DFT (PBEsol) predicts that monoclinic P21/c HfO2 with 6.25% cation-site Cr doping and 1.56% of O sites vacant for charge compensation (cell and ions relaxed to zero stress, single Hf30Cr2O63 SQS cell) (remark: not checked against measurements) has a shortest pseudocubic lattice parameter of 5.092 Å, an intermediate pseudo-cubic cell parameter of 5.146 Å and a longest pseudocubic lattice parameter of 5.280 Å.
DFT (PBEsol) predicts that tetragonal (P42/nmc) HfO2 doped with 6.25 at.% Si (cation basis) (epitaxial constraint: polar phase (001), biaxial strain -2%, orientation of lowest energy for this phase, 1 SQS, Hf30Si2O64) (remark: not checked against measurements; the tetragonal cell is distorted, and is tetragonal only on average) has a shortest pseudocubic lattice parameter of 4.888 Å, an intermediate pseudo-cubic cell parameter of 5.159 Å and a longest pseudocubic lattice parameter of 5.233 Å.
DFT-LDA predicts that Pbca-Hf0.75Zr0.25O2 (antipolar orthorhombic polymorph) (cell and ions relaxed to zero stress, single Hf24Zr8O64 SQS cell) has a shortest pseudocubic lattice parameter of 4.958 Å, an intermediate pseudo-cubic cell parameter of 5.009 Å and a longest pseudocubic lattice parameter of 5.185 Å.
DFT-LDA predicts that tetragonal (P42/nmc) HfO2 doped with 6.25 at.% Ti (cation basis) (epitaxial constraint: polar phase (001), biaxial strain -2%, orientation of lowest energy for this phase, 1 SQS, Hf30Ti2O64) (remark: not checked against measurements; the tetragonal cell is distorted, and is tetragonal only on average) has a shortest pseudocubic lattice parameter of 4.859 Å, an intermediate pseudo-cubic cell parameter of 5.067 Å and a longest pseudocubic lattice parameter of 5.174 Å.
r2SCAN meta-GGA predicts that polar orthorhombic (Pca21) ZrO2 with Ba on 3.12% of the cation sites and compensating vacancies on 1.56% of the O sites (clamped to the polar phase's (001) plane at +2% biaxial strain, in its own lowest orientation, one quasi-random Zr31BaO63 cell) (remark: not checked against measurements) has a shortest pseudocubic lattice parameter of 5.026 Å, an intermediate pseudo-cubic cell parameter of 5.176 Å and a longest pseudocubic lattice parameter of 5.414 Å.
DFT-LDA predicts that Ca-doped antipolar orthorhombic Pbca HfO2 with 3.12% Ca on the cation sites and 1.56% charge-compensating O vacancies on the O sites (epitaxial constraint: polar phase (111), biaxial strain -1%, orientation of lowest energy for this phase, 1 SQS, Hf31CaO63) (remark: not checked against measurements) has a shortest pseudocubic lattice parameter of 4.944 Å, an intermediate pseudo-cubic cell parameter of 5.005 Å and a longest pseudocubic lattice parameter of 5.167 Å.
r²SCAN+rVV10 predicts that non-polar orthorhombic (Pbcn) HfO2 with Ba on 3.12% of the cation sites and compensating vacancies on 1.56% of the O sites (clamped to the polar phase's (001) plane at -2% biaxial strain, in its own lowest orientation, one quasi-random Hf31BaO63 cell) (remark: not checked against measurements) has a shortest pseudocubic lattice parameter of 4.919 Å, an intermediate pseudo-cubic cell parameter of 5.148 Å and a longest pseudocubic lattice parameter of 5.723 Å.
DFT (PBEsol) predicts that HfO2:La,Ta (6.25 and 6.25 cat%, respectively) in the monoclinic P21/c phase (epitaxial constraint: polar phase (001), biaxial strain +2%, orientation of lowest energy for this phase, 1 SQS, Hf28La2Ta2O64) (remark: not checked against measurements) has a shortest pseudocubic lattice parameter of 5.147 Å, an intermediate pseudo-cubic cell parameter of 5.158 Å and a longest pseudocubic lattice parameter of 5.356 Å.
r²SCAN+rVV10 gives cerium-doped ZrO2 in the polar Pca2_1 phase, Ce on 6.25% of cation sites (epitaxial constraint: polar phase (111), biaxial strain 0%, orientation of lowest energy for this phase, 1 SQS, Zr30Ce2O64) (remark: not checked against measurements) a shortest pseudocubic lattice parameter of 5.092 Å, an intermediate pseudo-cubic cell parameter of 5.114 Å and a longest pseudocubic lattice parameter of 5.285 Å.
DFT-LDA predicts that Pbca-ZrO2 (antipolar orthorhombic polymorph) (epitaxially strained to the (001) plane of the polar phase at +3% biaxial strain, in its own lowest-energy orientation) (remark: not checked against measurements) has a shortest pseudocubic lattice parameter of 4.856 Å, an intermediate pseudo-cubic cell parameter of 5.167 Å and a longest pseudocubic lattice parameter of 5.370 Å.
r2SCAN meta-GGA predicts that Sc-doped antipolar orthorhombic Pbca ZrO2 with 6.25% Sc on the cation sites and 1.56% charge-compensating O vacancies on the O sites (epitaxial constraint: polar phase (001), biaxial strain -1%, orientation of lowest energy for this phase, 1 SQS, Zr30Sc2O63) (remark: not checked against measurements) has a shortest pseudocubic lattice parameter of 5.020 Å, an intermediate pseudo-cubic cell parameter of 5.130 Å and a longest pseudocubic lattice parameter of 5.223 Å.
r²SCAN+rVV10 predicts that titanium-doped Hf0.5Zr0.5O2, antipolar orthorhombic phase (Pbca), dopant concentration 6.25% of cation sites (epitaxial constraint: polar phase (111), biaxial strain +1%, orientation of lowest energy for this phase, 1 SQS, Hf15Zr15Ti2O64) (remark: not checked against measurements) has a shortest pseudocubic lattice parameter of 5.022 Å, an intermediate pseudo-cubic cell parameter of 5.072 Å and a longest pseudocubic lattice parameter of 5.252 Å.
DFT (PBEsol) predicts that tetragonal (P42/nmc) ZrO2 doped with 6.25 at.% Si (cation basis) (epitaxial constraint: polar phase (001), biaxial strain +2%, orientation of lowest energy for this phase, 1 SQS, Zr30Si2O64) (remark: not checked against measurements; the tetragonal cell is distorted, and is tetragonal only on average) has a shortest pseudocubic lattice parameter of 5.017 Å, an intermediate pseudo-cubic cell parameter of 5.139 Å and a longest pseudocubic lattice parameter of 5.396 Å.
DFT (PBEsol) gives t-phase Hf0.5Zr0.5O2 (P42/nmc) with 6.25% Sc (cation-site basis) and 1.56% compensating O vacancies (O-site basis) (epitaxial constraint: polar phase (111), biaxial strain 0%, orientation of lowest energy for this phase, 1 SQS, Hf15Zr15Sc2O63) (remark: not checked against measurements) a shortest pseudocubic lattice parameter of 5.054 Å, an intermediate pseudo-cubic cell parameter of 5.056 Å and a longest pseudocubic lattice parameter of 5.162 Å.
r2SCAN meta-GGA predicts that Hf0.5Zr0.5O2:Al,P (9.38 and 9.38 cat%, respectively) in the monoclinic P21/c phase (cell and ions relaxed to zero stress, single Hf13Zr13Al3P3O64 SQS cell) (remark: not checked against measurements) has a shortest pseudocubic lattice parameter of 5.054 Å, an intermediate pseudo-cubic cell parameter of 5.162 Å and a longest pseudocubic lattice parameter of 5.354 Å.
r2SCAN meta-GGA gives yttrium and niobium co-doped ZrO2, antipolar orthorhombic phase (Pbca), at 6.25% and 6.25% of cation sites, respectively (cell and ions relaxed to zero stress, single Zr28Y2Nb2O64 SQS cell) (remark: not checked against measurements) a shortest pseudocubic lattice parameter of 5.053 Å, an intermediate pseudo-cubic cell parameter of 5.106 Å and a longest pseudocubic lattice parameter of 5.272 Å.
DFT-LDA gives t-phase HfO2 (P42/nmc) with 3.12% Ba (cation-site basis) and 1.56% compensating O vacancies (O-site basis) (cell and ions relaxed to zero stress, single Hf31BaO63 SQS cell) (remark: not checked against measurements; the tetragonal cell is distorted, and is tetragonal only on average) a shortest pseudocubic lattice parameter of 5.044 Å, an intermediate pseudo-cubic cell parameter of 5.054 Å and a longest pseudocubic lattice parameter of 5.078 Å.
DFT-LDA gives monoclinic (P21/c) HfO2 with Al on 6.25% of the cation sites and compensating vacancies on 1.56% of the O sites (clamped to the polar phase's (001) plane at +3% biaxial strain, in its own lowest orientation, one quasi-random Hf30Al2O63 cell) (remark: not checked against measurements) a shortest pseudocubic lattice parameter of 5.020 Å, an intermediate pseudo-cubic cell parameter of 5.107 Å and a longest pseudocubic lattice parameter of 5.322 Å.
r²SCAN+rVV10 predicts that polar orthorhombic (Pca21) ZrO2 with Ti on 6.25% of the cation sites (clamped to the polar phase's (001) plane at +2% biaxial strain, in its own lowest orientation, one quasi-random Zr30Ti2O64 cell) (remark: not checked against measurements) has a shortest pseudocubic lattice parameter of 4.992 Å, an intermediate pseudo-cubic cell parameter of 5.141 Å and a longest pseudocubic lattice parameter of 5.370 Å.
r²SCAN+rVV10 gives tetragonal (P42/nmc) Hf0.5Zr0.5O2 with Sr on 3.12% of the cation sites and compensating vacancies on 1.56% of the O sites (clamped to the polar phase's (111) plane at +3% biaxial strain, in its own lowest orientation, one quasi-random Zr16Hf15SrO63 cell) (remark: not checked against measurements; the tetragonal cell is distorted, and is tetragonal only on average) a shortest pseudocubic lattice parameter of 5.128 Å, an intermediate pseudo-cubic cell parameter of 5.154 Å and a longest pseudocubic lattice parameter of 5.235 Å.
r²SCAN+rVV10 gives HfO2:Sr (monoclinic P21/c, 6.25 cat.% Sr, compensating V_O at 3.12% of O sites, dopants sequentially filling adjacent cation planes ⊥ polar-phase c axis) (no external stress, supercell composition Hf30Sr2O62) (remark: not checked against measurements) a shortest pseudocubic lattice parameter of 5.140 Å, an intermediate pseudo-cubic cell parameter of 5.188 Å and a longest pseudocubic lattice parameter of 5.282 Å.
DFT-LDA gives t-phase ZrO2 (P42/nmc) with 6.25% Gd (cation-site basis) and 1.56% compensating O vacancies (O-site basis) (epitaxial constraint: polar phase (001), biaxial strain +1%, orientation of lowest energy for this phase, 1 SQS, Zr30Gd2O63) (remark: not checked against measurements) a shortest pseudocubic lattice parameter of 5.017 Å, an intermediate pseudo-cubic cell parameter of 5.093 Å and a longest pseudocubic lattice parameter of 5.268 Å.
r2SCAN meta-GGA gives tetragonal (P42/nmc) Hf0.5Zr0.5O2 with Ca on 3.12% of the cation sites, compensating vacancies on 1.56% of the O sites and uncompensated vacancies on 3.12% of the O sites (stress-free, one quasi-random Zr16Hf15CaO61 cell) (remark: not checked against measurements; the tetragonal cell is distorted, and is tetragonal only on average; the atoms moved further after the cell was relaxed, which leaves some stress) a shortest pseudocubic lattice parameter of 5.084 Å, an intermediate pseudo-cubic cell parameter of 5.087 Å and a longest pseudocubic lattice parameter of 5.186 Å.
r2SCAN meta-GGA predicts that the tetragonal polymorph of ZrO2 (P42/nmc) with 3.12% of its cation sites taken by Y and 3.12% by Nb (cell and ions relaxed to zero stress, single Zr30YNbO64 SQS cell) (remark: not checked against measurements) has a shortest pseudocubic lattice parameter of 5.096 Å, an intermediate pseudo-cubic cell parameter of 5.100 Å and a longest pseudocubic lattice parameter of 5.233 Å.
r2SCAN meta-GGA predicts that t-phase ZrO2 (P42/nmc) with 12.5% Ga (cation-site basis) and 3.12% compensating O vacancies (O-site basis) (cell and ions relaxed to zero stress, single Zr28Ga4O62 SQS cell) (remark: not checked against measurements; the tetragonal cell is distorted, and is tetragonal only on average) has a shortest pseudocubic lattice parameter of 5.072 Å, an intermediate pseudo-cubic cell parameter of 5.117 Å and a longest pseudocubic lattice parameter of 5.167 Å.
r²SCAN+rVV10 predicts that t-phase ZrO2 (P42/nmc) with 3.12% Mg (cation-site basis) and 1.56% compensating O vacancies (O-site basis) (epitaxial constraint: polar phase (111), biaxial strain 0%, orientation of lowest energy for this phase, 1 SQS, Zr31MgO63) (remark: not checked against measurements) has a shortest pseudocubic lattice parameter of 5.082 Å, an intermediate pseudo-cubic cell parameter of 5.084 Å and a longest pseudocubic lattice parameter of 5.194 Å.
r²SCAN+rVV10 gives Mn-doped antipolar orthorhombic Pbca ZrO2 with 9.38% Mn on the cation sites and 4.69% charge-compensating O vacancies on the O sites (cell and ions relaxed to zero stress, single Zr29Mn3O61 SQS cell) (remark: not checked against measurements) a shortest pseudocubic lattice parameter of 5.061 Å, an intermediate pseudo-cubic cell parameter of 5.127 Å and a longest pseudocubic lattice parameter of 5.195 Å.
r2SCAN meta-GGA gives (Y,Ge):ZrO2, tetragonal P42/nmc, 6.25% Y plus 3.12% Ge cation-site substitution with compensating vacancies on 1.56% of O sites (cell and ions relaxed to zero stress, single Zr29Y2GeO63 SQS cell) (remark: not checked against measurements) a shortest pseudocubic lattice parameter of 5.110 Å, an intermediate pseudo-cubic cell parameter of 5.110 Å and a longest pseudocubic lattice parameter of 5.192 Å.
DFT-LDA predicts that t-phase Hf0.5Zr0.5O2 (P42/nmc) with 6.25% Y (cation-site basis) and 1.56% compensating O vacancies (O-site basis) (epitaxial constraint: polar phase (111), biaxial strain -1%, orientation of lowest energy for this phase, 1 SQS, Hf15Zr15Y2O63) (remark: not checked against measurements) has a shortest pseudocubic lattice parameter of 5.033 Å, an intermediate pseudo-cubic cell parameter of 5.041 Å and a longest pseudocubic lattice parameter of 5.077 Å.
DFT (PBEsol) gives La-doped antipolar orthorhombic Pbca Hf0.5Zr0.5O2 with 6.25% La on the cation sites and 1.56% charge-compensating O vacancies on the O sites (epitaxial constraint: polar phase (111), biaxial strain -3%, orientation of lowest energy for this phase, 1 SQS, Hf15Zr15La2O63) (remark: not checked against measurements) a shortest pseudocubic lattice parameter of 4.981 Å, an intermediate pseudo-cubic cell parameter of 5.043 Å and a longest pseudocubic lattice parameter of 5.207 Å.
DFT-LDA predicts that monoclinic (P21/c) ZrO2 with N on 3.12% of the anion sites and compensating vacancies on 1.56% of the O sites (clamped to the polar phase's (001) plane at -2% biaxial strain, in its own lowest orientation, Zr32O61N2 cell) (remark: not checked against measurements) has a shortest pseudocubic lattice parameter of 4.920 Å, an intermediate pseudo-cubic cell parameter of 5.104 Å and a longest pseudocubic lattice parameter of 5.340 Å.
DFT (PBEsol) predicts that the tetragonal polymorph of HfO2 (P42/nmc) with 9.38% of its cation sites taken by La and 9.38% by P (cell and ions relaxed to zero stress, single Hf26La3P3O64 SQS cell) (remark: not checked against measurements; the tetragonal cell is distorted, and is tetragonal only on average) has a shortest pseudocubic lattice parameter of 5.123 Å, an intermediate pseudo-cubic cell parameter of 5.131 Å and a longest pseudocubic lattice parameter of 5.197 Å.